formula, symmetry, system, functional, remark, result
defect chalcopyrite ZnGa2S4, I-4, -2% biaxial strain in the (001) plane, PET-OMAD-S+D3(BJ) (machine-learned potential), -, E_strained − E_unstrained 3.798 meV atom⁻¹; mean biaxial stress (tension positive) -1.650 GPa
cubic BaZrO₃, #221, uniaxial strain ε = +0.75% along [001], r²SCAN, -, "E_strained − E_unstrained 0.652 meV atom⁻¹; σ (uniaxial, tension positive) 2.070 GPa"
Hf2 Nb1 O8 Zr1, #25, uniaxial strain ε = -1.5% along [100], GGA-PBE, -, "E_strained − E_unstrained 1.957 meV atom⁻¹; σ (uniaxial, tension positive) -3.638 GPa"
ordered Hf₀.₅Zr₀.₅O₂, #7, uniaxial strain ε = +1% along [001], PET-MAD-S 1.6 (machine-learned potential), -, "E_strained − E_unstrained 1.063 meV atom⁻¹; σ (uniaxial, tension positive) 2.966 GPa"
Nb1 O8 Ti2 V1, #47, biaxially strained by -0.5% in the (001) plane, PET-OMat-S (machine-learned potential), -, E_strained − E_unstrained 0.933 meV atom⁻¹; mean biaxial stress (tension positive) -2.712 GPa
ordered Ba₀.₅Ca₀.₅SnO₃, #123, biaxially strained by -2.4% in the (001) plane, MACE-MPA-0 (machine-learned potential), -, E_strained − E_unstrained 16.74 meV atom⁻¹; mean biaxial stress (tension positive) -8.403 GPa
Al1 B1 N2, #156, biaxially strained by -3.6% in the (0001) plane, MACE-MPA-0 (machine-learned potential), -, E_strained − E_unstrained 37.58 meV atom⁻¹; mean biaxial stress (tension positive) -21.47 GPa
Mg3 P4 Sb2, #215, biaxially strained by +3.6% in the (001) plane, GGA-PBEsol, doubtful, E_strained − E_unstrained 12.20 meV atom⁻¹
Heusler LiNi₂Sn, -, biaxially strained by -2% in the (110) plane, PET-OMAD-S (machine-learned potential), -, E_strained − E_unstrained 6.899 meV atom⁻¹; mean biaxial stress (tension positive) -4.457 GPa
alpha-LiAlO₂, -, biaxially strained by +0.5% in the (11-20) plane, rigid-ion Morse (force field), -, E_strained − E_unstrained 0.453 meV atom⁻¹; mean biaxial stress (tension positive) 1.808 GPa
In1 Se1, -, "ultrathin sheet, uniaxial strain ε_yy = +1.6%, y in-plane and ⊥ shortest lattice vector", GGA-PBEsol, -, E_strained − E_unstrained 1.291 meV atom⁻¹; 2D uniaxial stress σ (positive in tension) 0.795 N/m
ordered Ta₀.₅Nb₀.₅As, #44, +1% biaxial (001) strain at constant perpendicular cell length, optB88-vdW, -, E_strained − E_unstrained 4.495 meV atom⁻¹; mean biaxial stress (tension positive) 3.902 GPa